Calculated properties

Within r²SCAN molecular dynamics, the recoil ejection of SiH3 from the surface of clean Si(100)-p(2×2) buckled-dimer surface after addition of 13.5 H atoms per nm² (SiH3 with 1 Si-Si bond to the surface given 3.858 eV of translational energy straight out along the normal, its Si starting 0.90 Å under the highest atom, single run in a 1.18 nm² cell at 0 K) is found to have a kinetic energy of the SiH3 along the normal (at 10.62 fs) of 3.19 eV, a kinetic energy of the SiH3 along the normal (at 23.44 fs) of 2.12 eV, a kinetic energy of the SiH3 along the normal (at 38.84 fs) of 1.21 eV, a kinetic energy of the SiH3 along the normal (at 63.04 fs) of 0.51 eV and a kinetic energy of the SiH3 along the normal (at 96.04 fs) of 0.26 eV.